First-principles data

Q: What does r²SCAN+SOC give for ZnZr3 (space group Pmm2)?
A: The formation energy from the elements is -0.01 eV/atom.

Task: estimate the r2SCAN meta-GGA result for Sr2PdPtO6 (space group P312, trigonal).
Answer: mean atomic volume 15.3 Å3/atom

Task: estimate the HSE06 hybrid DFT result for MgCo (space group P4/mmm, tetragonal) (remark: without LO-TO splitting).
Answer: highest Γ-point phonon frequency 272 1/cm

Q: What does DFT (PBEsol) give for ScRhPdCu (space group Pmmm, orthorhombic)?
A: The bulk modulus B_0 is 169 GPa.

Task: estimate the PBEsol on HSE06 bands+SOC result for HfAuIn (space group F-43m, cubic) (-1% biaxial strain parallel to (001)).
Answer: spherically averaged electron mobility μ_n (300 K) 429.0 cm² V⁻¹ s⁻¹, electron mobility at 300 K averaged over directions in the strained plane 396.3 cm² V⁻¹ s⁻¹, out-of-plane electron mobility at 300 K under in-plane strain 494.5 cm² V⁻¹ s⁻¹, μ_h (300 K, directional average) 96.42 cm² V⁻¹ s⁻¹, mean μ_p within the strained plane at T = 300 K 101.7 cm² V⁻¹ s⁻¹ and hole drift mobility perpendicular to the plane of strain (T = 300 K) 85.80 cm² V⁻¹ s⁻¹

Task: estimate the r2SCAN meta-GGA result for Ga2AlBN4 (space group P-42m, tetragonal).
Answer: calculated band-gap energy 3.38 eV

Task: estimate the PBEsol+DMFT result for PtNi4 (space group I4/m, tetragonal) (-3% [110] uniaxial strain).
Answer: maximum PM-phase persistent d-shell moment 0.330 μ_B, largest equal-time local magnetic moment of any d shell 1.051 μ_B and mass enhancement m*/m 2.048

Task: estimate the PET-OMAD-S+D3(BJ) (machine-learned potential) result for chalcopyrite-type ZnGeP2.
Answer: formation energy from the elements -0.17 eV/atom
Measurements on ZnGeP2 (I-42d) find a formation enthalpy of -96.7 kJ/mol.